DFT results

hexagonal Hf5MoN6 in P-6m2, neutral vacancy on the Hf sublattice (V_Hf) (site 3 of 3), 48-atom cell, from the pure elements / DFT (PBEsol) / E_f: 2.25 eV
rhombohedral Si4C3Sn in R3m / GFN1-xTB (tight binding) / DOS within ~0.4 eV of EF: 0.116 states/eV per atom
monoclinic InGa3Al2N6 in C2, Si substituting for N (Si_N) (site 1 of 3), 1 in 18 / r2SCAN meta-GGA / total spin magnetic moment of the cell: 1 Bohr magnetons / maximum local spin moment: 0.210 Bohr magnetons
wolframite-type MgWO4, (001)-oriented surface, 9.9 Å film / WC (remark: doubtful: it includes the strain energy of another functional's geometry) / surface energy per unit area: 1.18 J/m2
LaYAgZn in F-43m, Au substituting for Ag, 1 in 8 / r2SCAN+rVV10 / DOS within ~0.4 eV of EF: 0.881 states/eV per atom
orthorhombic La4RuIr in Cmmm / DFT (PBEsol) (remark: without LO-TO splitting) / highest phonon wavenumber at q = 0 (without LO–TO splitting): 169 cm-1
Hf3Pt2PdZnIn2 in Amm2 / OFR2 / DOS within ~0.2 eV of EF: 0.294 states/eV per atom
orthorhombic WMoRu5Ir in Amm2 / DFT (PBEsol) / DOS within ~0.4 eV of EF: 0.853 states/eV per atom